Task: estimate the DFT (LDA) result for alpha-manganese(II) telluride (on the lattice of CrTe).
Answer: magnetic moment 2.02 μB/atom

Q: What does PBE+D3(BJ) give for VSSe (space group P3m1)?
A: The magnetic moment is 0.27 μB/atom.

Q: What does hybrid DFT (HSE06) give for an atomically thin sheet of ordered VSe1.5Te0.5 (-2.4% biaxial strain in its plane)?
A: The magnetic moment is 0.33 μB/atom.

Q: What does RPBE give for MnFePd6 intermetallic (space group P4/mmm)?
A: The magnetic moment is 1.09 μB/atom.